First-principles data

Formula & Space group & Theory & Result \\
\hline
monoclinic ScHf$_{2}$Zr$_{3}$N$_{6}$ & C2/m & r2SCAN & elastic constant (C46) 35.9 GPa \\
Ca2MgGa4Al3 & P-4m2 & r2SCAN & mean Bader basin volume (Ca) 15.1 Å³; mean Bader basin volume (Mg) 6.9 Å³; mean Bader basin volume (Ga) 31.3 Å³; mean Bader basin volume (Al) 14.6 Å³ \\
tetragonal Zr$_{3}$Zn$_{4}$ & I4/mmm & r2SCAN & colour CIELAB (L*) 77; colour CIELAB (a*) -1; colour CIELAB (b*) 1; colour CIELAB (C*) 2 \\
orthorhombic Mg$_{2}$Zn$_{3}$Al & Fmmm & r2SCAN & density 4.42 g/cm³ \\
monoclinic La$_{6}$P$_{5}$Se & C2/m & r²SCAN+rVV10 & energy of formation -1.9 eV/atom \\
orthorhombic Y$_{4}$IrTe & Pnma & r2SCAN & nearest neighbours (Y–Ir) 2.88 Å; nearest neighbours (Y–Te) 3.17 Å \\
hexagonal Hf$_{4}$AuC$_{2}$Sb & P$\bar{6}$m2 & r2SCAN & absorption of a small sphere in water (400 to 700 nm) 19 μm²/μm³; absorption of a small sphere in water (700 to 1350 nm) 5.4 μm²/μm³ \\
cubic Sc$_{4}$SeS$_{3}$ & Pm$\bar{3}$m & r2SCAN & volume 18 Å³/atom \\
triclinic NaBi$_{6}$O$_{4}$(AsO$_{4}$)$_{4}$ & P$\bar{1}$ & r2SCAN & electrons per atom (filled shells, Bi 6s) 1.7; band centre from the Fermi level (filled shells, Bi 6s) -7.83 eV; electrons per atom (filled shells, Bi 6p) 1.3; band centre from the Fermi level (filled shells, Bi 6p) -3.49 eV; electrons per atom (filled shells, As 4s) 0.5; band centre from the Fermi level (filled shells, As 4s) -8.31 eV \\
rhombohedral Cs$_{4}$SrF$_{6}$ & R$\bar{3}$c & HSE06 & calculated band gap 7.6 eV \\
tetragonal GdCuAs$_{2}$ & P4/nmm & r2SCAN & states at the Fermi level 0.22 per eV per atom \\
orthorhombic Sr$_{3}$Zn$_{8}$In$_{3}$ & Immm & r2SCAN & interband ε2 (0.5 eV) 89; interband ε2 (0.75 eV) 61; interband ε2 (1 eV) 49; interband ε2 (1.25 eV) 38; interband ε2 (1.5 eV) 34; interband ε2 (2 eV) 21 \\